Simulation summary

Calculations on CdYLiCl$_6$ (P$\bar{3}$1c) with r²SCAN+rVV10 shifted to the HSE06 gap yield an ordinary refractive index at 589 nm of 1.83 and an index of refraction for c-polarized light (589 nm) of 1.81.
With r²SCAN+U+rVV10, we obtain for TlMoCl5 (P-1) a DOS effective mass m$_d$* of the conduction band of 1.6 m_0, a conduction band effective density of states N$_c$ at 300 K of 5e+19 cm^-3, a gap to the next-higher conduction band in the same spin channel of 0.06 eV, an opposite-spin CB edge relative to the overall CB minimum of 1.27 eV, a hole effective mass m$_h$* of 1.8 m_0 and a density-of-states mass m$_d$* for holes of 2.3 m_0.
With r²SCAN, we obtain for InAu$_6$Cu (Amm2) a mean atoms-in-molecules (AIM) charge on Cu of 0.36 e, a mean atoms-in-molecules (AIM) charge on Au of -0.21 e and a mean atoms-in-molecules (AIM) charge on In of 0.90 e.
Calculations on V$_4$Cu$_3$YO$_{12}$ (C2/m) with r²SCAN+U yield a mean atoms-in-molecules (AIM) charge on Y of 2.24 e, a mean atoms-in-molecules (AIM) charge on Cu of 1.15 e, a mean atoms-in-molecules (AIM) charge on V of 2.18 e and a mean atoms-in-molecules (AIM) charge on O of -1.20 e.
Calculations on antifluorite Rb$_2$S with r²SCAN+rVV10 yield a NN Rb–S separation of 3.34 Å.
With r²SCAN, we obtain for Ni$_3$MnCa$_2$Ge$_4$ (P$\bar{4}$m2) a 3d-projected local density of states at the Fermi level per eV per calcium atom of 0.30, a 3d-projected local density of states at the Fermi level per eV per manganese atom of 0.59, a 3d-projected local density of states at the Fermi level per eV per nickel atom of 0.52, a 4s-projected local density of states at the Fermi level per eV per germanium atom of 0.029 and a 4p-projected local density of states at the Fermi level per eV per germanium atom of 0.40.
With r²SCAN shifted to the HSE06 gap+SOC, we obtain for Rb$_4$AtBr$_3$ (Cmmm) a direct absorption onset at α = 1 μm⁻¹ of 3.96 eV, a calculated absorption onset relative to the band gap of 0.19 eV, a direct absorption onset at α = 10 μm⁻¹ of 5.32 eV, an α$_{direct}$ at λ = 589 nm of 0.00 per μm and an ideal PCE at 0.5 μm absorber thickness (direct transitions only) of 0.1 %.
Calculations on GaPdBa$_2$ (R3m) with r²SCAN+rVV10 yield a real part of the dielectric constant at a wavelength of 633 nm of -8.1 and an Im(ε) at 633 nm of 9.3.
With r²SCAN+SOC, we obtain for SrZrO3 (Cmcm) a spin-orbit-induced spin splitting in the valence band of 0.00 meV, a spin-splitting parameter α of the valence band of 0.00 eV Å, an energy separation of the spin-split conduction bands of 0.00 meV and a linear spin-splitting coefficient of the conduction band of 0.00 eV Å.
With r²SCAN, we obtain for the 193Ir Mössbauer effect in Ir$_2$TiMg (P4/mmm) a δ(Ir) relative to metallic Ir of 0.61 mm/s.
With r²SCAN, we obtain for Cu$_2$CaSrSi$_2$ (P$\bar{3}$m1) an unscreened free-carrier plasma energy ħω_p of 4.98 eV, a minimum principal-axis bare plasma energy ħω_p,min of 1.12 eV, a lowest plasmon energy of 3.25 eV, a transparency bandwidth above the plasmon resonance of 0.00 eV, a −ε′/ε″ (633 nm) of 0.77 and a solar absorptance of an opaque sample of 39 %.
Calculations on In$_2$Cs$_4$S$_5$ (P$\bar{1}$) with r²SCAN+rVV10 yield an average Bader volume of Cs of 38.6 Å3, an average Bader volume of In of 19.1 Å3 and an average Bader volume of S of 36.8 Å3.
With r²SCAN, we obtain for brannerite-type V$_2$MgO$_6$ a ΔE(VB1–VB2) of 0.15 eV.
With r²SCAN, we obtain for Rh$_2$La$_5$O$_{12}$ (C2/m) a volume per atom of 15.3 Å³ per atom.
Calculations on MnAg$_4$Cl$_6$F (F$\bar{4}$3m) with HSE06 yield a highest Mn on-site moment magnitude within atom-centered spheres of 4.19 Bohr magnetons.
Calculations on CoRuF6 (R-3) with r²SCAN+U yield a formation energy from the elements of -2.14 eV per atom.
Calculations on HgK$_2$GeTe$_4$ (I$\bar{4}$2m) with HSE06 yield a calculated smallest valence-to-conduction band separation at the same k-point of 1.06 eV, a bandgap calculated with spin–orbit coupling (SOC) of 0.75 eV and a calculated minimum direct band gap with spin-orbit coupling of 1.02 eV.
With r²SCAN, we obtain for NiZr$_2$Si$_2$ (C2/m) a color coordinate L* of 75, a CIELAB a* (+ red, − green) of 2, a b* value of 4 and a C*$_{ab}$ of 4.
Calculations on HgCd2Te3 (Cc) with r²SCAN+SOC yield a r2SCAN+SOC band gap of 0.38 eV.
With r²SCAN+rVV10, we obtain for La$_6$Ge$_3$I$_5$ (C2/m) an interband ε$_2$ at 3 eV of 5.6 and an interband ε$_2$ at 5 eV of 6.9.
With r²SCAN+rVV10, we obtain for AuBa$_2$S$_3$ (Immm) an elastic stiffness constant C$_{44}$ of 22.6 GPa, an elastic stiffness constant C$_{55}$ of 14.5 GPa and an elastic stiffness constant C$_{66}$ of 22.2 GPa.
With r²SCAN+rVV10, we obtain for BiSnPd (F$\bar{4}$3m) a color coordinate L* of 84, a CIELAB a* (+ red, − green) of -4, a b* value of 2 and a C*$_{ab}$ of 4.
With r²SCAN, we obtain for PtRhBa$_2$Ge (P4/nmm) a reflectance (λ = 450 nm) of 39 %, a reflectance (λ = 550 nm) of 33 %, a reflectance (λ = 633 nm) of 35 % and a reflectance (λ = 650 nm) of 34 %.
With r²SCAN+rVV10, we obtain for Rb2NbSCl5 (I4mm) a ΔE(VB1–VB2) of 0.00 eV.